{"compound": "ordered ReSSe₀.₅Te₀.₅", "system": "freestanding sheet, lattice fixed to that of W₂S₂SeTe", "method": "GGA-PBEsol", "DOS near E_F (about ±0.2 eV) [states/eV per atom]": 0.350}
{"compound": "lanthanum nitride La₂N", "space_group": "P6₃mc, #186", "method": "LDA", "DOS near E_F (about ±0.2 eV) [states/eV per atom]": 0.942}
{"compound": "platinum telluride PtTe", "space_group": "R3̄m, #166", "system": "applied [112̄0]–[11̄00] shear of +0.75%", "method": "rev-vdW-DF2", "DOS near E_F (about ±0.2 eV) [states/eV per atom]": 0.482, "⟨v_F⟩ [10⁵ m/s]": 7.886, "E(ε) − E(0) [meV/atom]": 0.150, "tangential stress [GPa]": 0.274}
{"compound": "Si₄CSn₃", "space_group": "Pmm2, #25", "system": "(001) in-plane biaxial strain of +1%", "method": "HSE", "DOS near E_F (about ±0.2 eV) [states/eV per atom]": 0.042}